Task: estimate the PET-MAD-S 1.6+D3(BJ) (machine-learned potential) result for orthorhombic B2 Ba3 N4 [P2_12_12_1] (ε_biax = +2.4% in the (001) plane).
Answer: energy relative to the unstrained cell 5.843 meV/atom and mean in-plane stress, positive in tension 2.078 GPa

Q: What does PET-OMat-S (machine-learned potential) give for rhombohedral Cu1 In1 Se2 [R3m] (uniaxial [11-20] strain of +2%, laterally clamped)?
A: The energy relative to the unstrained cell is 2.656 meV/atom and the uniaxial stress, positive in tension is 1.658 GPa.

Task: estimate the MACE-MPA-0+D3(BJ) (machine-learned potential) result for CdI2-type HfS2 (ε_biax = -3% in the (0001) plane).
Answer: energy relative to the unstrained cell 23.79 meV/atom and mean in-plane stress, positive in tension -6.227 GPa

Task: estimate the DFT-PBE result for Ag2In [Pmm2] (-1.2% biaxial strain in the (100) plane) (remark: doubtful).
Answer: energy relative to the unstrained cell 1.909 meV/atom

Task: estimate the PET-OMat-S (machine-learned potential) result for wurtzite CdS [P6_3mc] (ε_biax = +0.75% in the (0001) plane).
Answer: energy relative to the unstrained cell 0.801 meV/atom and mean in-plane stress, positive in tension 0.647 GPa

Task: estimate the CHGNet 0.3.0 (machine-learned potential) result for monoclinic Co1 Ni3 Si4 [Pm] (uniaxial [010] strain of +3%, laterally clamped) (remark: doubtful: it relaxed to a cell whose proportions differ from the given one's by over 8%).
Answer: energy relative to the unstrained cell 6.464 meV/atom and uniaxial stress, positive in tension 5.753 GPa

Q: What does DFT-PBEsol give for orthorhombic S1 Sn1 [Pnma] (-2% axial strain in the [001] direction)?
A: The energy relative to the unstrained cell is 0.902 meV/atom and the uniaxial stress, positive in tension is -0.573 GPa.

Q: What does DFT-PBE give for monoclinic ordered Ge0.2Si0.8 [Cm] (ε_biax = +1% in the (100) plane)?
A: The energy relative to the unstrained cell is 2.415 meV/atom and the mean in-plane stress, positive in tension is 1.821 GPa.

Task: estimate the DFT-PBEsol result for orthorhombic Ge2 N2 O1 [Cmc2_1] (ε_biax = -1.6% in the (001) plane).
Answer: energy relative to the unstrained cell 4.630 meV/atom and mean in-plane stress, positive in tension -3.067 GPa

Task: estimate the MACE-MPA-0 (machine-learned potential) result for monoclinic Ni1 Si4 Ti3 [Pm] (ε_biax = -3% in the (100) plane).
Answer: energy relative to the unstrained cell 15.96 meV/atom and mean in-plane stress, positive in tension -6.062 GPa

Q: What does PET-OMat-S (machine-learned potential) give for orthorhombic ordered Ge0.25Si0.75O2 [Immm] ((010)-plane biaxial strain: +3%, cell clamped out of plane)?
A: The energy relative to the unstrained cell is 31.81 meV/atom and the mean in-plane stress, positive in tension is 18.51 GPa.

Task: estimate the PBEsol+D3(BJ) result for HgZnS2 [Cm] (+0.75% biaxial strain in the (010) plane).
Answer: energy relative to the unstrained cell 0.682 meV/atom and mean in-plane stress, positive in tension 0.691 GPa

Task: estimate the Tersoff (force field) result for hexagonal-diamond Ge [P63/mmc] (+3% shear strain between [1-100] and [0001]).
Answer: energy relative to the unstrained cell 3.394 meV/atom and shear stress 1.595 GPa

Task: estimate the PET-OMat-S (machine-learned potential) result for monoclinic Nb1 O8 V2 W1 [P2/m] (+1% axial strain in the [100] direction) (remark: doubtful: it relaxed to a cell whose proportions differ from the given one's by over 8%).
Answer: energy relative to the unstrained cell 0.460 meV/atom and uniaxial stress, positive in tension 1.286 GPa

Task: estimate the DFT (LDA) result for Au4InBi [R3] (+3% uniaxial strain along [0001], other dimensions held) (remark: doubtful).
Answer: energy relative to the unstrained cell 8.500 meV/atom

Q: What does MACE-MPA-0 (machine-learned potential) give for A-type Pr2O3 [P-3m1] (+1% biaxial strain in the (10-10) plane)?
A: The energy relative to the unstrained cell is 1.114 meV/atom and the mean in-plane stress, positive in tension is 1.095 GPa.

Q: What does DFT-PBEsol give for Sn6GeSi9 [R3m] (-1.5% uniaxial strain along [11-20], other dimensions held)?
A: The energy relative to the unstrained cell is 1.484 meV/atom and the uniaxial stress, positive in tension is -1.332 GPa.

Q: What does PBE+D3(BJ) give for trigonal C1 Ge1 Pb1 S1 [P3m1] (ε_biax = -1.5% in the (0001) plane)?
A: The energy relative to the unstrained cell is 7.220 meV/atom and the mean in-plane stress, positive in tension is -3.826 GPa.

Task: estimate the DFT-PBEsol result for tetragonal ordered Cu3Ta0.5Nb0.5Te4 [P-42m] (ε_biax = -0.8% in the (110) plane).
Answer: energy relative to the unstrained cell 0.822 meV/atom and mean in-plane stress, positive in tension -0.618 GPa

Task: estimate the DFT (LDA) result for tetragonal ordered InP0.5As0.5 [P-4m2] (+1% axial strain in the [001] direction).
Answer: energy relative to the unstrained cell 0.436 meV/atom and uniaxial stress, positive in tension 0.541 GPa

Task: estimate the SevenNet-0 (machine-learned potential) result for trigonal Bi2 Ca1 Mg2 [P-3m1] (uniaxial [11-20] strain of -4.5%, laterally clamped).
Answer: energy relative to the unstrained cell 8.901 meV/atom and uniaxial stress, positive in tension -2.207 GPa

Q: What does SevenNet-0 (machine-learned potential) give for cubic Laves phase TiCo2 (+1.5% axial strain in the [001] direction)?
A: The energy relative to the unstrained cell is 0.920 meV/atom and the uniaxial stress, positive in tension is 1.595 GPa.

Q: What does DFT-r2SCAN give for vacancy-ordered layered perovskite Cs3Bi2Br9 (+4.5% axial strain in the [1-100] direction)?
A: The energy relative to the unstrained cell is 3.280 meV/atom and the uniaxial stress, positive in tension is 0.554 GPa.

Task: estimate the bond-order (force field) result for Cd5SeTe4 [R3m] (+0.8% biaxial strain in the (0001) plane).
Answer: energy relative to the unstrained cell 0.979 meV/atom and mean in-plane stress, positive in tension 0.592 GPa

Task: estimate the DFT-PBEsol result for In4Ga2PAs5 [C2] (+1.5% biaxial strain in the (001) plane, other dimensions held).
Answer: energy relative to the unstrained cell 4.509 meV/atom and mean in-plane stress, positive in tension 1.890 GPa

Q: What does DFT (LDA) give for HfSnO4 [Cmmm] (+2% biaxial strain in the (001) plane)?
A: The energy relative to the unstrained cell is 10.52 meV/atom and the mean in-plane stress, positive in tension is 6.861 GPa.

Task: estimate the PET-OMat-S+D3(BJ) (machine-learned potential) result for cubic ordered Cs0.25Rb0.75H [Pm-3m] (uniaxial [110] strain of +1.5%, laterally clamped).
Answer: energy relative to the unstrained cell 0.429 meV/atom and uniaxial stress, positive in tension 0.320 GPa

Task: estimate the DFT-PBE result for GeSiO4 [Cmmm] (+0.5% biaxial strain in the (100) plane).
Answer: energy relative to the unstrained cell 0.729 meV/atom and mean in-plane stress, positive in tension 3.102 GPa

Q: What does SevenNet-l3i5 (machine-learned potential) give for tetragonal Mg1 O3 Zn2 [I-4m2] (ε_biax = -1.2% in the (001) plane)?
A: The energy relative to the unstrained cell is 1.126 meV/atom and the mean in-plane stress, positive in tension is -1.234 GPa.

Q: What does DFT-PBE give for As1 Ga1 (ε_biax = +0.75% in the (110) plane)?
A: The energy relative to the unstrained cell is 1.000 meV/atom and the mean in-plane stress, positive in tension is 0.989 GPa.

Task: estimate the MACE-MPA-0 (machine-learned potential) result for BaCaTi2O6 [P4mm] (-2% biaxial strain in the (001) plane).
Answer: energy relative to the unstrained cell 1.778 meV/atom and mean in-plane stress, positive in tension -0.392 GPa

Q: What does CHGNet 0.3.0 (machine-learned potential) give for Si2C3 [I-4m2] (+2.4% uniaxial strain along [001])?
A: The energy relative to the unstrained cell is 2.870 meV/atom and the uniaxial stress, positive in tension is 4.247 GPa.